Simulation summary

HfO2(-111) (monoclinic, hydroxylated, 2.3 terminal OH nm⁻² + 2.3 bridging OH nm⁻²), surface Hf atom (bonded to 6 O, and to C of the adsorbate; 1.6 Å below the adsorbate-free surface's top heavy atom) beside intact adsorbed RuCp2, θ = 0.76 nm⁻² by HSE06 ΔSCF on r2SCAN+rVV10 geometries (remark: its lab check passed, but had no case like this; its calibration, in a metal, may not carry over; less sure, as electrons probably drifted into a level that the hole pulls down; less sure for a transition metal in a compound) -> Hf 4f7/2 BE (vs. E_vac of the adsorbate-free surface, one-point calibration to experiment) 21.59 eV